Computed values

| Compound | Space group | Case | Theory | Result |
|---|---|---|---|---|
| 4H-SiC | P63mc | interstitial Pt, 4H polytype, charge +1, spin 1/2, about C1 symmetry | DFT-HSE06 | total net spin on carbon atoms 0.72 electrons; total net spin on platinum atoms 0.15 electrons; total net spin on silicon atoms 0.12 electrons |
| cubic carbon | Fd-3m, cubic | magnesium–carbon defect pair (Mg_C–C_i), -1 charge state, S = 1/2, symmetry close to Cs | PBEsol on HSE06 geometries | total net spin on carbon atoms 1.00 electrons; total net spin on magnesium atoms 0.00 electrons |